DFT results

According to DFT (LDA), bismuth incorporated on the calcium sublattice in scheelite calcium tungstate (1 in 8) has a total magnetization of the cell of 1.003 Bohr magnetons and a maximum atom-resolved spin moment of 0.228 Bohr magnetons.

At the PBEsol+D3(BJ) level, the neutral silver self-interstitial in RbAgO2 [No. 47] (32-atom cell) (remark: doubtful: the moment doesn't fit the electron count, so bands are partly filled on this k-mesh) shows a total magnetization of the cell of 0.852 Bohr magnetons and a maximum atom-resolved spin moment of 0.071 Bohr magnetons.